omega-titanium by BEEF-vdW -> density of states within about 0.4 eV of the Fermi energy 1.213 states/eV per atom